DFT results

Compound; Case; Functional; Remark; Electromechanical coupling kt² [%]
wurtzite GaN doped with 2.08% B on the cation sites; 0 GPa, Ga47BN48 quasirandom supercell, single configuration; r2SCAN+rVV10; not checked against measurements; 1.5